Calculated properties

With r²SCAN+rVV10, we obtain for orthorhombic CsRb2TlBi2 [Ibam, no. 72] a ΔEf of -0.40 eV/atom.

With DFT (r2SCAN), we obtain for orthorhombic Mg3ZrAu2 [Pmc21, no. 26] a Vzz at the Zr nucleus of 3.58 ×10²¹ V/m², a Zr quadrupolar asymmetry parameter ηQ of 0.84, an absolute value of the nuclear quadrupole coupling constant of zirconium of 15.2 MHz and a max. NQR freq. (Zr) of 4.14 MHz.

Calculations on ScHf2InN [P4/mmm] with DFT (r2SCAN) yield a bare Drude plasma energy of 3.82 eV, a lowest unscreened intraband plasma energy over electric-field directions of 3.60 eV, a lowest plasmon energy of 13.65 eV, a fraction of incident sunlight absorbed by an opaque specimen of 50 %, a VLT (10 nm film) of 19 % and a width of the hyperbolic region of 0.00 eV.

With DFT (r2SCAN), we obtain for tetragonal Ba2Pt4In3Sn [P-4m2, no. 115] a density of states at the Fermi level with spin-orbit coupling of 0.52 per eV per atom.

Calculations on triclinic BaAg2GeSe3S [P1, no. 1] with hybrid DFT (HSE06) yield a theoretical bandgap energy of 1.13 eV.

Calculations on monoclinic La3Pd2Au4 [C2/m, no. 12] with DFT (r2SCAN) yield an elastic constant C46 of 10.5 GPa.

Calculations on orthorhombic In2PaNbO8 [Cmmm, no. 65] with r²SCAN shifted to the HSE06 gap yield a RI (long-wavelength limit) of 2.11, an electronic contribution to the dielectric constant of 4.44, a RI at 589 nm of 2.16, a birefringence Δn at long wavelengths of 0.207, an optical anisotropy Δn (589 nm) of 0.226 and a Vd of 27.

With r²SCAN+rVV10, we obtain for KAuThTe3 [Cmcm] an absolute value of the nuclear quadrupole coupling constant of thorium of 677 MHz and a max. NQR freq. (Th) of 199 MHz.

Calculations on tetragonal NaTlCu2F8 [I422, no. 97] with DFT (r2SCAN) yield a Cu–F nearest-neighbor distance of 1.89 angstrom, a Tl–F nearest-neighbor distance of 2.27 angstrom and a Na–F nearest-neighbor distance of 2.37 angstrom.

With DFT (r2SCAN), we obtain for rhombohedral ScNiGe2 [R-3m, no. 166] a Fermi-level DOS projected onto Sc 3d orbitals (per eV per Sc atom) of 0.66, a Fermi-level DOS projected onto Ni 3d orbitals (per eV per Ni atom) of 0.32, a Fermi-level DOS projected onto Ge 4s orbitals (per eV per Ge atom) of 0.008 and a Fermi-level DOS projected onto Ge 4p orbitals (per eV per Ge atom) of 0.19.

With DFT (r2SCAN), we obtain for rhombohedral Cd2InPaO6 [R3, no. 146] a theoretical lowest direct energy gap with spin–orbit effects of 2.87 eV.

Calculations on Sr2YNbO6 [Pn-3] with DFT (r2SCAN) yield a ΔE(VB1–VB2) of 0.00 eV.